Computed values

## In/W co-substituted anatase TiO2 with 2 In and 1 W on the Ti sublattice per 16 f.u., lowest-energy configuration in the search, zero-stress geometry, symmetry C2, a ≤ b along the parent anatase axes, single-domain crystal at constant strain, 0 K
r2SCAN+rVV10 with PBEsol's Born charges and ε∞ results
remark: this method missed its lab check; the cell is polar, so this may be a frozen ferroelectric's response
lowest principal static permittivity: 23.0
middle principal static permittivity: 53.3
highest principal static permittivity: 57.4

## amorphous In-Ga oxide (In:Ga = 1:5), O atom (neighbours Ga at 1.89 Å (which has 4 O), Ga at 1.89 Å (4 O), Ga at 1.91 Å (5 O)), defect-free, quenched sample 1, 1 eV broadening, energy scale calibrated to ZnO's measured peak
LAK with a full core hole on r2SCAN geometries results
remark: not checked against measurements; a learned potential made the glass
peak cross-section of the O K-edge absorption (1st of 4 peaks): 1.25 Mb
peak cross-section of the O K-edge absorption (2nd of 4 peaks): 0.96 Mb
peak cross-section of the O K-edge absorption (3rd of 4 peaks): 0.87 Mb
peak cross-section of the O K-edge absorption (4th of 4 peaks): 0.38 Mb

## a-In-Zn-O (cation ratio In:Zn = 5:1), O atom (bonded to 3 In and 1 Zn; 3.31 Å from the defect) at an O vacancy with one H 2.1 Å away (charge -1; as H on metal; the missing O was bonded to 3 In; the metals nearest to the vacant site are In at 1.7 Å, In at 1.8 Å, In at 2.2 Å, In at 3.6 Å and In at 3.9 Å)
r²SCAN results
remark: such values missed their lab check; a learned potential made the glass; the structure isn't a minimum in HSE06; metals trap two of the electrons, and in HSE06 such forms are almost never as stable as charge +1
quadrupole coupling C_Q of ¹⁷O: -2.41 MHz
field-gradient asymmetry η: 0.85

## TiSi2 thermal ALD using TiCl4 as the first precursor and SiH2I2 as the second, on the Si/Ti-terminated C54-TiSi2(131) substrate (a < b < c), doses: 10 Pa for 2 s then 100 Pa for 10 s, with 5 s purges
a mean-field microkinetic model on RPBE//rev-vdW-DF2 (worse than guessing on published processes) results
remark: this model missed its lab check; some by-products' volatility is assumed; no growth of TiSi2; that may be false, as this functional puts deposition too far uphill
net Si growth per cycle (100 °C): 0.00 atoms/nm²
net Ti growth per cycle (100 °C): 0.00 atoms/nm²
net Si growth per cycle (200 °C): 0.00 atoms/nm²
net Ti growth per cycle (200 °C): 0.00 atoms/nm²
net Si growth per cycle (300 °C): 0.019 atoms/nm²
net Ti growth per cycle (300 °C): 0.0095 atoms/nm²